Within HSE06 on r2SCAN geometries, an O atom (neighbours Zn at 1.93 Å (which has 3 O), Zn at 1.98 Å (4 O), Zn at 2.07 Å (5 O), In at 2.41 Å (6 O); 4.96 Å from the defect) at an O vacancy holding one H (charge 0; as H on metal; the missing O was bonded to 3 In and 1 Ga; nearest metals Ga at 1.9 Å, In at 2.6 Å, In at 2.6 Å, In at 3.2 Å and Ga at 3.2 Å) in amorphous InGaZnO4 of low density (5.53 g/cm³) (remark: a learned potential made the glass; this form is never the stable one in HSE06) is found to have a net s spin on the atom (in its PAW sphere) of 0.003 electrons and a net p spin on the atom (in its PAW sphere) of 0.071 electrons.
Within LAK on r2SCAN geometries, an O atom (neighbours In at 2.10 Å (which has 6 O), In at 2.10 Å (6 O), Zn at 2.14 Å (5 O), In at 2.18 Å (4 O); 2.84 Å from the defect) at an O vacancy holding one H (charge 0; as H on metal; the missing O was bonded to 2 In and 1 Zn; nearest metals In at 2.0 Å, In at 2.0 Å, Zn at 3.0 Å, Zn at 3.3 Å and In at 3.7 Å) in amorphous InZnO_x (In/Zn = 2/1) (remark: a learned potential made the glass; it may ionize in a larger cell; this form is never the stable one in HSE06) is found to have a net s spin on the atom (in its PAW sphere) of 0.008 electrons and a net p spin on the atom (in its PAW sphere) of 0.073 electrons.
A Zn atom (neighbours O at 1.97, 2.00, 2.01 and 2.05 Å; H at 1.78 Å; nearest metal Zn at 2.62 Å; 1.78 Å from the defect) at interstitial H (charge 0; as H on metal; nearest metals Zn at 1.8 Å, Zn at 1.8 Å, Zn at 2.0 Å, Zn at 2.6 Å and Ga at 2.8 Å) in amorphous GaZnO_x (Ga/Zn = 1/2) was studied in r²SCAN (remark: a learned potential made the glass; the structure isn't a minimum in HSE06; this form is never the stable one in HSE06), where its net s spin on the atom (in its PAW sphere) equals -0.010 electrons, its net p spin on the atom (in its PAW sphere) equals 0.000 electrons and its net d spin on the atom (in its PAW sphere) equals 0.070 electrons.
Within LAK on r2SCAN geometries, an In atom (neighbours O at 2.10, 2.11, 2.13, 2.15, 2.26 and 2.29 Å; nearest metal Zn at 2.81 Å; 4.74 Å from the defect) at an O vacancy (charge +1; the missing O was bonded to 1 In, 1 Ga and 2 Zn; nearest metals Zn at 1.9 Å, Zn at 1.9 Å, Ga at 2.0 Å, In at 2.4 Å and In at 3.3 Å) in a-InGaZnO (In:Ga:Zn = 2:3:1) (remark: a learned potential made the glass; the structure isn't a minimum in HSE06; this form is never the stable one in HSE06) is found to have a net s spin on the atom (in its PAW sphere) of 0.002 electrons, a net p spin on the atom (in its PAW sphere) of 0.001 electrons and a net d spin on the atom (in its PAW sphere) of 0.001 electrons.
Within HSE06 on r2SCAN geometries, a Zn atom (neighbours O at 1.96, 1.99, 2.00 and 2.01 Å; nearest metal Zn at 2.80 Å; 3.87 Å from the defect) at an O vacancy (charge +1; the missing O was bonded to 4 Zn; nearest metals Zn at 1.5 Å, Zn at 2.0 Å, Zn at 2.0 Å, Zn at 2.9 Å and Zn at 3.5 Å) in amorphous GaZnO_x (Ga/Zn = 1/5) (remark: a learned potential made the glass; this form is never the stable one in HSE06) is found to have a net s spin on the atom (in its PAW sphere) of 0.001 electrons, a net p spin on the atom (in its PAW sphere) of 0.000 electrons and a net d spin on the atom (in its PAW sphere) of 0.002 electrons.
A Zn atom (neighbours O at 1.90, 1.94 and 2.04 Å; nearest metal Ga at 2.87 Å; 1.99 Å from the defect) at an O vacancy (charge +1; the missing O was bonded to 1 In, 1 Ga and 2 Zn; nearest metals Ga at 1.8 Å, Zn at 2.0 Å, In at 2.5 Å, Zn at 2.6 Å and Ga at 3.2 Å) in a-InGaZnO (In:Ga:Zn = 1:1:4) was studied in r²SCAN (remark: a learned potential made the glass; this form is never the stable one in HSE06), where its net s spin on the atom (in its PAW sphere) equals 0.014 electrons, its net p spin on the atom (in its PAW sphere) equals 0.030 electrons and its net d spin on the atom (in its PAW sphere) equals 0.017 electrons.
A Zn atom (neighbours O at 1.93, 1.97, 1.97 and 2.18 Å; nearest metal Ga at 2.92 Å; 3.25 Å from the defect) at an O vacancy (charge +1; the missing O was bonded to 2 Ga and 1 Zn; nearest metals Zn at 1.9 Å, Ga at 2.1 Å, Ga at 2.3 Å, Ga at 3.2 Å and Zn at 3.2 Å) in amorphous Ga-Zn oxide (Ga:Zn = 1:1) was studied in r²SCAN (remark: a learned potential made the glass; it may ionize in a larger cell; this form is never the stable one in HSE06), where its net s spin on the atom (in its PAW sphere) equals 0.007 electrons, its net p spin on the atom (in its PAW sphere) equals 0.004 electrons and its net d spin on the atom (in its PAW sphere) equals 0.003 electrons.
Within r²SCAN, an O atom (neighbours Ga at 1.89 Å (which has 4 O), Ga at 2.02 Å (4 O), Ga at 2.10 Å (6 O), In at 2.26 Å (5 O); 2.62 Å from the defect) at an O vacancy (charge +1; the missing O was bonded to 1 In and 2 Ga; nearest metals Ga at 1.9 Å, In at 2.2 Å, Ga at 2.4 Å, Ga at 3.4 Å and Ga at 3.7 Å) in amorphous In-Ga oxide (In:Ga = 1:5) (remark: a learned potential made the glass; this form is never the stable one in HSE06) is found to have a net s spin on the atom (in its PAW sphere) of 0.012 electrons and a net p spin on the atom (in its PAW sphere) of 0.075 electrons.